DFT results

Crystal  Space group  Method  Result
Nb2Ru3Sn  Cmmm  r2SCAN meta-GGA  resistivity times mean free path along worst axis 29.1 ×10⁻¹⁶ Ω m²
La2TiPd3Sb4  P-4m2  r2SCAN meta-GGA  resistivity times mean free path along worst axis 126 ×10⁻¹⁶ Ω m²; spin polarisation of current -50 %
Ba3Zn4Ga2  C2/m  r2SCAN meta-GGA  resistivity times mean free path along worst axis 49.7 ×10⁻¹⁶ Ω m²
BaCaAu2Al2  P-3m1  r2SCAN meta-GGA  resistivity times mean free path along worst axis 116 ×10⁻¹⁶ Ω m²
Co2RhTe6  C2/m  r2SCAN meta-GGA  resistivity times mean free path along worst axis 172 ×10⁻¹⁶ Ω m²
Cu2GeTe3  Fdd2  r2SCAN+rVV10  resistivity times mean free path along worst axis 434 ×10⁻¹⁶ Ω m²
CoPt6Zn  P4/mmm  r2SCAN meta-GGA  resistivity times mean free path along worst axis 9.04 ×10⁻¹⁶ Ω m²; spin polarisation of current 20 %
Sc2AuAl3  R-3m  r2SCAN meta-GGA  resistivity times mean free path along worst axis 12.7 ×10⁻¹⁶ Ω m²; spin polarisation of current -7 %
FePd3  R-3m  r2SCAN meta-GGA  resistivity times mean free path along worst axis 13.4 ×10⁻¹⁶ Ω m²; spin polarisation of current 18 %
Mg8PtBi2  C2/m  r2SCAN meta-GGA  resistivity times mean free path along worst axis 51.1 ×10⁻¹⁶ Ω m²
Y5CTe4  I4  r2SCAN+rVV10  resistivity times mean free path along worst axis 22.3 ×10⁻¹⁶ Ω m²
YCu4Si3  P4/mmm  r2SCAN meta-GGA  resistivity times mean free path along worst axis 14.6 ×10⁻¹⁶ Ω m²
YAgGa3  I-4m2  r2SCAN meta-GGA  resistivity times mean free path along worst axis 31.7 ×10⁻¹⁶ Ω m²
tetragonal Fe2B  -  r2SCAN meta-GGA  resistivity times mean free path along worst axis 12.7 ×10⁻¹⁶ Ω m²; spin polarisation of current 42 %
SrCoCuGe2  I-4m2  r2SCAN meta-GGA  resistivity times mean free path along worst axis 24.9 ×10⁻¹⁶ Ω m²
La3PtN  Pnma  r2SCAN meta-GGA  resistivity times mean free path along worst axis 29.8 ×10⁻¹⁶ Ω m²